Calculations on aqueous [Si(C2H4NO2)(OH)3] (trigonal bipyramidal, singlet, ligand bound by 1 amine N and 1 carboxyl O; ligand, in any protonation state: glycinate) with ωB97M-V/SMD//B3LYP-D4 with no outer waters yield a HOMO energy of -10.683 eV, a LUMO energy (may be a diffuse state) of 0.687 eV, a continuum solvation energy of -95.1 kJ/mol and a dipole moment of 6.44 D.